Computed values

hexagonal Ti4AuGaC2 [P-6m2, no. 187], Ge_{Ga} center, 1 of 4 replaced by HISS -> DOS within ~0.4 eV of EF 0.387 states/eV per atom
T2-Ta5B2Si [I4/mcm, no. 140], V_{Ta}^{×} center (4-fold site), calculated in a cell of 32 atoms by r²SCAN -> DOS within ~0.4 eV of EF 0.281 states/eV per atom
rhombohedral Y8NSe3S3 [R-3m, no. 166] by r2SCAN+rVV10+SOC -> DOS within ~0.4 eV of EF 0.351 states/eV per atom
tetragonal Y2ZrInO [P4/mmm, no. 123], V_{Y}^{×} center, calculated in a cell of 30 atoms by GGA-PBEsol -> DOS within ~0.4 eV of EF 0.649 states/eV per atom
orthorhombic ordered Zr0.25Ti0.75FeH [Fmm2, no. 42] by SOGGA11 -> DOS within ~0.4 eV of EF 0.731 states/eV per atom, ΔE_mix vs. Pmma TiFeH and Pmma ZrFeH 15.74 meV per atom
NbW2S5Te [Cm] by r2SCAN+D3(BJ) -> DOS within ~0.4 eV of EF 0.360 states/eV per atom
orthorhombic Pt5In2 [Cccm, no. 66] by GGA-PBEsol -> DOS within ~0.4 eV of EF 0.515 states/eV per atom
monoclinic RbTi5Se8 [C2/m, no. 12] by HISS -> DOS within ~0.4 eV of EF 0.291 states/eV per atom
rhombohedral LaNiO3 [R-3c, no. 167] by WC -> DOS within ~0.4 eV of EF 0.418 states/eV per atom
cubic Ca2AgIn [Fm-3m, no. 225], Hg_{Ag} center, 1 of 8 replaced by mBEEF -> DOS within ~0.4 eV of EF 0.582 states/eV per atom
rhombohedral CrNbCN [R3m, no. 160], Mo_{Nb} center, 1 of 7 replaced by GGA-PBEsol -> DOS within ~0.4 eV of EF 0.483 states/eV per atom, degree of spin polarisation around EF 24.10 %, total spin moment ms of the cell 12.12 μ_B, maximum spin magnetic moment on a single atom 1.762 μ_B
Mo2As3 [C2/m] by MS-PBEl -> DOS within ~0.4 eV of EF 0.417 states/eV per atom